{"compound": "model SiOCH: methylated a-SiO₂, 2.8 Si-CH₃ nm⁻², 1.4 OH nm⁻²", "system": "reaction [CHO2]* + Ru(EtCp)2 → EtCp* + [CHO2]Ru(EtCp) (Ru(EtCp)2 = bis(ethylcyclopentadienyl)ruthenium) at a full inhibitor layer of HCOOH (bound by HCOOH + OH* → CHO2* + H2O; 1.4 per nm²), less one molecule per cell,, 1.45 nm² cell, gas at 10 Pa", "method": "transition-state theory on rev-vdW-DF2//r2SCAN+rVV10", "remark": "not checked against measurements; from a constrained structure, not a true saddle; one patch of a glass that a learned potential made; the slab may have a lower form; with estimated vibrations", "lg(r_net / s⁻¹) per site, competing pathways excluded, T = 150 °C": -34.5, "lg(r_net / s⁻¹) per site, competing pathways excluded, T = 250 °C": -28.2, "lg(r_net / s⁻¹) per site, competing pathways excluded, T = 350 °C": -23.8}